Calculated properties

wz-GaN:Li,P with 4.17% Li and 4.17% P as percentages of all cation sites, stress-free, one quasi-random Ga44Li2P2N48 cell, single domain by r2SCAN+rVV10 (remark: not checked against measurements) -> piezoelectric stress constant e33 0.77 C m⁻², piezoelectric stress constant e31 -0.43 C m⁻², piezoelectric stress constant e15 -0.30 C m⁻², substrate-clamped piezoelectric coefficient (e31,f) -0.62 C m⁻²
β-trisilicon tetranitride, Ge_N center, on the N site with 3 Si neighbours at a mean 1.73 Å, net spin 0 μB at charge +3 and 1 μB at charge +2, in a metastable form at charge +3 by r²SCAN (remark: one charge is never the lowest (negative U); one charge would lose its carrier to a band; from an extrapolated curve; such values missed their lab check) -> structural relaxation energy of the q = +3 state from the atomic positions of the q = +2 state 0.94 eV
the reaction cyclo[C(C(CH2)(CH3))CH(O)CHC(CH2)CHCH]* → cyclo[C(C(CH2)2)CH(O)CHC(CH2)CHCH]* + H* on Ru(0001) by rev-vdW-DF2 (remark: this method missed its lab check) -> energy barrier for the surface reaction from the adsorbed initial state 0.09 eV
amorphous SiO2 with 4.1 OH/nm², reaction O-[C3H9Si]* + MoO2Cl2 → O-MoO2Cl* + [C3H9Si]Cl at a full inhibitor layer of (dimethylamino)trimethylsilane (bound by SiMe3(NMe2) + H* → SiC3H9* + C2H7N; 2.8 per nm²), less one molecule per cell,, 1.45 nm² cell by r2SCAN+rVV10 (remark: one patch of a glass that a learned potential made; the slab has a lower form) -> partial charge of the reacting O atom at the transition state from Bader analysis -1.52 e, partial charge of the reacting Si atom at the transition state from Bader analysis 2.87 e, partial charge of the reacting Mo atom at the transition state from Bader analysis 2.60 e, partial charge of the reacting Cl atom at the transition state from Bader analysis -0.63 e
gallium zinc oxide (amorphous, 2 Ga per 1 Zn), O vacancy (charge +1; the missing O was bonded to 2 Ga and 1 Zn; nearest metals Zn at 1.9 Å, Ga at 1.9 Å, Ga at 2.5 Å, Ga at 3.1 Å and Ga at 3.2 Å) by HSE06 (remark: not checked against measurements; a learned potential made the glass) -> ΔE vs. the mean of the q+1 and q−1 charge states (state q never stable if ΔE > 0) 0.77 eV
am-InGaZnO4, O atom (bonded to 1 In, 1 Ga and 1 Zn; 3.65 Å from the defect) at interstitial H (charge -1; as a hydroxyl; nearest metals Ga at 2.5 Å, Ga at 2.7 Å, In at 2.7 Å, Zn at 2.7 Å and Ga at 2.8 Å) by LAK on r2SCAN geometries (remark: such values missed their lab check; a learned potential made the glass; it may ionize in a larger cell; metals trap two of the electrons, and in HSE06 such forms are almost never as stable as charge +1; includes a lasting rearrangement of the glass; the sign means little, as η is near 1) -> oxygen-17 quadrupolar coupling C_Q -1.85 MHz
SnO2 (P42/mnm) with Hf on 2.08% of the Sn sites (5.7×10²⁰ cm⁻³), periodic array of neutral dopants, at the undoped r2SCAN lattice, no spin-orbit coupling by TASK on r2SCAN geometries (remark: the same calculation in HSE06 missed its lab check) -> theoretical ΔEg on doping (host-like band edges) 0.080 eV
bixbyite diindium trioxide, O_i center, net spin 1 μB at charge -1 and 0 μB at charge -2 by HISS (remark: one charge is never the lowest (negative U); the host also self-traps holes; such values missed their lab check) -> emission linewidth at 0 K for hole capture by the -2 charge state 0.45 eV
substrate-free 1L 1T-SnS2 containing an intralayer Sn interstitial by r2SCAN+rVV10 (remark: the same atoms are lower as another defect; not checked against measurements) -> binding energy of the free neutral atom to the sheet (positive if bound) 1.19 eV
initially clean GaN(10-10) after adsorption of 2.0 F atoms per nm², 0.99 nm² cell by r2SCAN+rVV10 -> Bader charge state (average net charge) of newly added F attached to 1 Ga -0.74 e, r(F-Ga), average bond length for added F atoms bonded to 1 Ga 1.755 angstrom
bare W(110), tetrakis(ethylmethylamido)hafnium adsorbed on a full inhibitor layer of butanal (bound by butanal → C4H7O* + ½ H2; 4.0 per nm²), less one molecule per cell,, 1.48 nm² cell, gas at 10 Pa by transition-state theory on rev-vdW-DF2//r2SCAN+rVV10 (remark: not checked against measurements; with estimated vibrations) -> log10 θ_mol,eq (fractional, non-reactive) at 250 °C -8.6
gas-phase dissociation FeCpH(CO) → FeCp(CO) + H by r2SCAN-D4//ωB97X-D3(BJ) (remark: not checked against measurements) -> BDE at 0 K 2.38 eV
Rh self-diffusion along the coincidence interface of Rh(111) with Si-terminated 3C-SiC(111), matched at 4:3 surface cells, rotated by 30°, SiC strained by 0.7% and 0.7% by PBEsol (remark: the same calculation in r2SCAN missed its lab check; an idealized interface; metastable, as the host can rebuild around the defect; may depend on the cell's width) -> Rh self-interstitial formation energy 3.49 eV
β-Ga2O3 (C2/m), F on O's site next to a vacancy of Ga, charge 0, spin 1, on the Ga site with 4 O at a mean 1.84 Å and the O site with 3 Ga at a mean 1.91 Å, about C1 symmetry, nucleus: O with 2 Ga at 1.98 Å, with the most spin by r2SCAN on HSE06 geometries (remark: in a test radical the isotropic part was over 25% off the all-electron value) -> isotropic ¹⁷O hyperfine constant A_iso -50.8 MHz, electron–nuclear dipolar coupling constant T for ¹⁷O (A∥ = A_iso + 2T) -65.9 MHz
gallium zinc oxide (amorphous, 1 Ga per 1 Zn), O atom (neighbours Ga at 1.86 Å (which has 4 O), Ga at 1.91 Å (3 O), Ga at 1.92 Å (4 O); 3.04 Å from the defect) at an O vacancy (charge +1; the missing O was bonded to 1 Ga and 3 Zn; nearest metals Ga at 1.8 Å, Zn at 2.1 Å, Zn at 2.7 Å, Ga at 2.8 Å and Zn at 3.1 Å) by r²SCAN (remark: not checked against measurements; a learned potential made the glass; this form is never the stable one in HSE06) -> ¹⁷O isotropic hyperfine coupling constant -68.9 MHz, smallest-magnitude principal component of the oxygen-17 hyperfine interaction -60.8 MHz, intermediate-magnitude principal component of the oxygen-17 hyperfine interaction -61.1 MHz, principal value of A(¹⁷O) with the largest magnitude -84.7 MHz
gas-phase dissociative electron attachment e⁻ + InH2Et → InHEt⁻ + H by B2GP-PLYP-D3(BJ)//ωB97X-D3(BJ) (remark: not checked against measurements) -> thermochemical threshold Eth(0 K) 1.65 eV
dissociation of adsorbed SiFI into adsorbed SiF and adsorbed I on the Ru/Si-terminated (110) surface of CsCl-type RuSi by rev-vdW-DF2 (remark: this method missed its lab check) -> energy barrier for the surface reaction from the adsorbed initial state 0.06 eV
clean Mo(110), reaction MoO2Cl2 → MoO2Cl* + Cl* at a full inhibitor layer of acetylacetone (enol) (bound by Hacac → C5H7O2* + ½ H2; 3.3 per nm²), 1.54 nm² cell by rev-vdW-DF2//r2SCAN+rVV10 (remark: not checked against measurements) -> ΔE_rxn (separated reactants → adsorbed products) 0.59 eV
CHCCHCHCHC* → CHCCH* + CHCHC* on Rh(211) by RPBE//rev-vdW-DF2 -> energy barrier for the surface reaction from the adsorbed initial state 1.42 eV
pristine TiN(100), reaction MoCl5 → MoCl5* (between the inhibitors) at a full inhibitor layer of 1-hexyne (bound by BuCCH → C6H9* + ½ H2; 5.6 per nm²), 1.78 nm² cell by rev-vdW-DF2//r2SCAN+rVV10 (remark: not checked against measurements; other bonds change too; the inhibitors move aside, over an unknown barrier) -> ΔE_rxn (separated reactants → adsorbed products) -1.95 eV
one Hf atom on free-standing pristine monolayer 1H-MoTe2, where it lands by r2SCAN+rVV10 -> electrons lost by Hf according to Bader charge analysis 0.89 e, Hirshfeld spin moment of Hf 1.96 Bohr magnetons, total magnetic moment 4 Bohr magnetons, nearest-neighbor Hf–Te distance 2.78 angstrom
ion-pair production in the gas phase (e + SiHFCl2 → SiHFCl⁺ + Cl⁻ + e) by CCSD(T)//ωB97X-D3(BJ) (remark: not checked against measurements) -> thermochemical threshold Eth(0 K) 9.36 eV
elemental silicon (Si), Nb_Si center, charge -1, spin 1, about Td symmetry, nucleus: Si with 3 Si at 2.34 Å and 1 Nb at 2.50 Å, 2.5 Å from the atom with the most spin, mean of 4 alike by HSE06 -> site spin magnetisation (Voronoi-cell integration) 0.044 electrons, atomic s spin population ρs (PAW sphere) -0.007 electrons, Np↑ − Np↓ in the atom's PAW sphere -0.017 electrons, d-projected spin magnetization within the atom's PAW sphere 0.011 electrons
gas-phase ion-pair formation e⁻ + Si(NMe2)2(OiPr) → Si(NMe2)2⁺ + OiPr⁻ + e⁻ by PBE0-D3(BJ)//ωB97X-D3(BJ) (remark: not checked against measurements) -> thermochemical threshold Eth(0 K) 8.67 eV